First-principles data

According to r²SCAN, an ordered alloy formed by replacing 1 out of every 8 P atoms with S in indium(III) phosphide in F-43m, #216 (neutral In8P7S supercell, space group F-43m, (111)[11-2] shear, all other stress components relaxed) has a separation of the indium–phosphorus neighbours most extended by the load when sheared to 38.5% strain of 2.616 Å, a separation of the indium–phosphorus neighbours most extended by the load when sheared to 42% strain of 2.626 Å, a separation of the indium–phosphorus neighbours most extended by the load when sheared to 43.9% strain of 2.634 Å, a separation of the indium–phosphorus neighbours most extended by the load when sheared to 45.5% strain of 2.641 Å, a separation of the indium–phosphorus neighbours most extended by the load when sheared to 47.2% strain of 2.649 Å and a separation of the indium–phosphorus neighbours most extended by the load when sheared to 49% strain of 2.658 Å.